{"compound": "OsReO6", "system": "two-dimensional crystal, ε_biax = +0.8% in plane", "method": "r²SCAN", "mean nearest-neighbour (NN) spacing [Å]": 1.822, "vertical height h between the lowest and highest atoms [Å]": 6.157, "shortest Re–X distance (X in the first shell) [Å]": 1.688, "maximum first-shell bond length around rhenium [Å]": 2.159}